First-principles data

revPBE run on cubic In4Sb3As in P-43m finished: InSb–InAs mixing energy (F-43m endmembers as reference) = 15.06 meV atom⁻¹
revPBE run on cubic In4SbAs3 in P-43m finished: InSb–InAs mixing energy (F-43m endmembers as reference) = 17.07 meV atom⁻¹
LDA run on In2SbAs in P-4m2 (remark: doubtful: it includes the strain energy of another functional's geometry) finished: InSb–InAs mixing energy (F-43m endmembers as reference) = 21.40 meV atom⁻¹